crystal & space group & experimental value & theory & result \\
\hline
CuAsSe2 & R3m & CuAsSe2 (phase not stated): formation enthalpy -73.8 kJ/mol (298 K, EMF) & AM05 & formation energy 0.1 eV/atom \\
Ta2AsP & Imm2 & - & r2SCAN & volume 17 Å³/atom \\